Simulation summary

Nb3WMo8 [Immm], (001) surface, 14.2 Å film
functional: DFT (PBEsol)
WF: 4.18 eV

SrPt2As2 [P21/c], (010) surface, 8.9 Å film
functional: DFT (PBEsol)
remark: doubtful: the cells may differ in a second way, such as a distortion that only some of them made, so their differences needn't come from the stated change
WF: 3.98 eV

Ag₄Cu [Cmcm], (001) slab, thickness t = 4.0 Å
functional: HSE06 hybrid DFT
WF: 4.32 eV

PtSeTe [P-3m1], sheet, 2 layers
functional: rev-vdW-DF2
WF: 5.25 eV

ScW [P4/nmm], (101) slab, thickness t = 11.8 Å
functional: r²SCAN+SOC
WF: 3.92 eV

ZnBr2, neutral Br vacancy in a sheet, 36-atom cell
functional: DFT (PBEsol)
remark: doubtful
WF: 3.54 eV

rock-salt NTh [Fm3̄m], (001) slab, thickness t = 7.7 Å
functional: DFT (PBEsol)
WF: 2.18 eV
lab value: NTh (Fm-3m): work function = 3.1 eV

Ti2RhN [R-3m], (11-20) surface, 7.3 Å film
functional: DFT (PBEsol)
WF: 3.58 eV

AgSrTe₃V [P2₁/m], (001) slab, thickness t = 9.4 Å
functional: r2SCAN meta-GGA
WF: 5.06 eV

AlNb₅W₄ [P4/mmm], (101) slab, thickness t = 12.7 Å
functional: r2SCAN meta-GGA
WF: 3.86 eV

Al₃Hf₂Ti [P6₃/mmc], (101̄0) slab, thickness t = 9.2 Å
functional: DFT (PBEsol)
WF: 4.02 eV

Cr₄Mo₃V₂ [P3̄m1], (101̄0) slab, thickness t = 7.3 Å
functional: r2SCAN meta-GGA
WF: 4.11 eV

Sb2CrS6 [C2/m], sheet, 2 layers
functional: BEEF-vdW
WF: 5.75 eV

SiW₂ [Fddd], (010) slab, thickness t = 4.2 Å
functional: HSE06 hybrid DFT
WF: 4.22 eV

Ti2Co [I4/mcm], (100) surface, 5.8 Å film
functional: r²SCAN+rVV10
WF: 3.15 eV

Fe₆Ge₄Sc [R3̄m], (0001) slab, thickness t = 13.1 Å
functional: r2SCAN meta-GGA
remark: not the ground state
WF: 5.10 eV

AgMg₆Pt₅, (001) film, approximately 14 Å in thickness, {101}-oriented in the parent tetragonal frame, indium in place of the outermost magnesium
functional: r2SCAN meta-GGA
WF: 4.44 eV

Cu₃Mg₃Y [P6₃/m], (0001) slab, thickness t = 10.9 Å
functional: HISS
WF: 3.70 eV

CrV₄ [R3̄m], (101̄1) slab, thickness t = 10.3 Å
functional: DFT-LDA
WF: 3.92 eV

Ta₂Zr [P6₃/mmc], (101̄0) slab, thickness t = 4.8 Å
functional: MVS
WF: 3.97 eV

FeF2, (001) film, about 10 Å thick, with H for the outermost F
functional: DFT-LDA
remark: doubtful
WF: 4.54 eV

GeNSc₃ [P4/mbm], (101) slab, thickness t = 5.3 Å
functional: r2SCAN meta-GGA
WF: 2.87 eV

CMo₂Ta [P6₃/mmc], (112̄0) slab, thickness t = 4.5 Å
functional: optB88-vdW
WF: 4.03 eV

BaGa₂Si₂Sr₂, (010) film, film thickness ~12 Å, plane indexed on the ordered lattice, Ca replacing the outermost Ba atoms
functional: HSE06 hybrid DFT
WF: 3.40 eV